CuAg3Hg2Sn2Te8 [C2] by HSE06 (remark: doubtful: it includes the strain energy of another functional's geometry) -> mixing enthalpy with respect to I-42m Cu2HgSnTe4 and I-42m Ag2HgSnTe4 1.942 meV/atom